At the DFT (r2SCAN) level, calcium monoaluminate in P2$_1$ shows a shear modulus of 50 GPa and a Young's modulus of 126 GPa.

At the r²SCAN+rVV10 level, rocksalt calcium monosulfide in Fm$\bar{3}$m shows a calculated band gap of 2.7 eV. Measurements on it find a band gap of 4.41 eV.

According to r²SCAN+rVV10, Pb4SnTe5 in R-3m has a volume of 34 Å³ per atom.

At the r²SCAN+rVV10 level, TlGe$_3$SbTe$_5$ in Cm shows a volume of 30 Å³ per atom.

At the r²SCAN+rVV10 level, Ag2CuVTe4 in P-42m shows a calculated band gap of 0.6 eV.

At the DFT (r2SCAN) level, PuMgO$_4$ in Cmmm shows a shear modulus of 64 GPa and a Young's modulus of 166 GPa.

According to r²SCAN+rVV10, Al$_2$MgTe$_4$ in I$\bar{4}$ has a density of 4.34 g/cm³, an energy above competing phases of -19 meV/atom and a cohesive energy of 3.45 eV/atom.

At the DFT (r2SCAN) level, Ni$_7$Fe in Fm$\bar{3}$m shows a mass that the first step takes up as S of 18.3 %.

According to DFT (r2SCAN), the (11-20) surface of TiSe in P-6m2 has a surface energy of 1.3 J/m².

According to r²SCAN+U+rVV10, Rb6Li2MnW6O24·12H2O in R-3m has a volume of 12 Å³ per atom.

At the r²SCAN+rVV10 level, Si$_2$Te in Cmcm shows a volume of 26 Å³ per atom.

According to DFT (r2SCAN), Hf3Ti2Ga3 in P63/mcm has an energy of formation of -0.6 eV per atom.

According to r²SCAN+rVV10, Al$_2$BeSiN$_4$ in Pc has a shear modulus of 151 GPa and a Young's modulus of 370 GPa.

According to hybrid DFT (HSE06), Cd$_3$AsI$_3$ in Pm has a calculated least direct gap of 1.85 eV.

According to r²SCAN+rVV10, Rb7NbAs4 in Pmn21 has an energy of formation of -0.6 eV per atom.

At the DFT (r2SCAN) level, Co$_4$Fe$_5$ in I4/mmm shows a shear modulus of 110 GPa and a Young's modulus of 280 GPa.